Computed values

According to r2SCAN meta-GGA, the (210) surface of IrPtSi in Pnma has a surface energy of 2.31 J/m2.
According to r2SCAN meta-GGA, the (100) surface of LiLu2Pt in Fm-3m has a surface energy of 1.23 J/m2.
At the r2SCAN meta-GGA level, a (101) slab of IrAcSi in No. 109 shows a surface energy of 1.13 J/m2.
According to r2SCAN+rVV10, a (0001) slab of SnNa₂Cl₆ in No. 162 has a surface energy of 0.12 J/m2.